First-principles data

Crystal & Symmetry & System & Method & Remark & Result \\
\hline
ordered SnS0.5Te0.5 & Pmc21, No. 26 & - & r2SCAN & - & V/N 30.2 Å3/atom \\
Li2TlMnBr6 & P-1 & - & r2SCAN & - & cell length a 6.583 Å; cell length b 6.635 Å; c-axis length 8.460 Å; ρ_calc 4.172 g/cm^3; average distance from each atom to its closest neighbor 2.605 Å; shortest nearest-neighbor distance 2.478 Å \\
SnIr2LaSb (100) surface & P4/nmm, No. 129 & film 6.6 angstroms in thickness & HSE06 & - & workfunction 3.96 eV \\
In2Ga3Al2P7 & R3m & Ge substituting for Al (site 1 of 2), 16.7% Ge & TM & doubtful & net spin magnetization integrated over the cell 0.250 Bohr magnetons; maximum spin magnetic moment on a single atom 0.039 Bohr magnetons \\
GdLiO2 & Pnma, No. 62 & - & HSE06 & - & maximum spin magnetic moment on a single atom 6.842 Bohr magnetons \\
CdCa2Sb2 (100) surface & Pnma, No. 62 & film 10.7 angstroms in thickness & HSE03 & - & conduction band minimum below the vacuum level 2.20 eV \\
Mg2SnGeN4 & Pc & neutral Sn vacancy, 32-atom cell & r2SCAN+D3(BJ) & - & calculated electronic gap between occupied and empty levels 0.790 eV \\
CoCu4 & - & (0001) film, about 10 Å thick ({111} on the underlying cubic axes) & HSE06 & - & magnetization M 0.40 μ_B/atom \\
Hf5Ge3N & P63/mcm, No. 193 & neutral vacant Hf site (17-fold site), cell size N_atoms = 36 & r2SCAN & - & N(E) within ~0.4 eV of E_F 0.410 states/eV per atom \\
Rh2ScSi & I4/mmm, No. 139 & neutral vacant Sc site, 32 atoms per supercell, pure elements as reference & PBEsol & - & ΔE_f 2.86 eV \\
NiCoRu (100) surface & C2/m, No. 12 & film 10.5 angstroms in thickness & HISS & - & magnetization M 1.58 μ_B/atom \\
Pt2Si3 & P63/mmc, No. 194 & Au on the Pt site, site fraction 1/16 & PBEsol & - & N(E) within ~0.4 eV of E_F 0.295 states/eV per atom \\
manganese disulfide & - & Fe on the Mn site in a sheet, 25% Fe-doped & PBEsol+U & - & net spin magnetization integrated over the cell 13 Bohr magnetons; maximum spin magnetic moment on a single atom 3.667 Bohr magnetons \\
ordered Ga0.875Al0.125P0.25As0.75 & R3m, No. 160 & Ge on the Ga site (site 6 of 7), site fraction 1/21 & r2SCAN & - & cell length a 3.981 Å; c-axis length 77.94 Å; average bond length at the dopant site (4 nearest neighbors) 2.495 Å; atomic volume change ΔΩ/Ω_0 0.753 % \\
GeAs2Te4 & R-3m, No. 166 & 2D sheet, 2L & HSE06 & - & calculated lowest direct bandgap 0.710 eV; hole effective mass (harmonic mean over directions) 0.200 m₀ \\
PdAuCuSn2 & - & (11-20) film, about 9 Å thick (on the ordered crystal's own axes), with Sb for the outermost Sn & HSEsol & - & N(E) within ~0.2 eV of E_F 0.248 states/eV per atom \\
W4LuY3N12 & C2, No. 5 & - & r2SCAN & - & hole effective mass (harmonic mean over directions) 0.985 m₀; ΔE_mix vs. C2/c YWN3 and C2/c LuWN3 -5.492 meV/atom \\
Cu3Pt6WMo2 & Cmmm, No. 65 & - & PET-OMat-S (machine-learned potential) & - & heat of formation -0.28 eV atom⁻¹ \\
Pd8CoMn2 & C2/m, No. 12 & - & MACE-MPA-0 (machine-learned potential) & - & heat of formation -0.15 eV atom⁻¹ \\
NiBaGe (100) surface & Pnma, No. 62 & film 11.7 angstroms in thickness & r2SCAN & - & average distance from each atom to its closest neighbor 2.577 Å; geometric slab thickness excluding atomic radii 10.54 Å; shortest nearest-neighbor distance 2.276 Å \\
In3Se4 (010) surface & C2/m, No. 12 & film 9.9 angstroms in thickness & HSE06 & - & workfunction 4.61 eV \\
Ni4AuAl3 & P4/mmm & - & BLYP & - & N(E) within ~0.4 eV of E_F 0.471 states/eV per atom \\
Cu3W3MoYO12 & R-3, No. 148 & - & HSE03 & doubtful: differences from other cells or methods may come from unequal k-meshes, smearings or other settings & maximum spin magnetic moment on a single atom 1.714 Bohr magnetons \\
ordered In0.8Ga0.2P & I-4m2, No. 119 & - & HSE06 & - & V/N 24.6 Å3/atom \\
Ta3Mo & Immm & neutral Mo vacancy, 36-atom cell & r2SCAN & - & N(E) within ~0.4 eV of E_F 0.913 states/eV per atom \\
AgLaCaSe3 & P21/m, No. 11 & - & HSE06 & - & calculated max. energy gap near E_F 1.626 eV; calculated electronic gap between occupied and empty levels 1.626 eV \\
ordered Hf2.5Zr0.5Cu5 & I4mm, No. 107 & - & MACE-MPA-0 (machine-learned potential) & - & transverse sound velocity v_t of the polycrystalline aggregate 1.940 km/s; elastic Debye temperature θ_D 259.3 K \\
CoSb2F12 & P-1 & sheet, 2 layers & rVV10 & - & conduction band minimum below the vacuum level 7.29 eV \\
PdPtFe3Mn (110) surface & Pmm2, No. 25 & film 6.4 angstroms in thickness & PET-OMat-S (machine-learned potential) & - & surface energy σ 1.88 J m-2 \\
Sc2S (10-10) surface & P63/mmc, No. 194 & film 5.9 angstroms in thickness & r2SCAN & - & N(E) within ~0.2 eV of E_F 1.088 states/eV per atom \\
Ti3Rh & Cmcm & - & BEEF-vdW & - & N(E) within ~0.4 eV of E_F 1.065 states/eV per atom \\
Ta2Hf2C3N & Pmmm, No. 47 & - & r2SCAN+SOC & - & N(E) within ~0.4 eV of E_F 0.217 states/eV per atom \\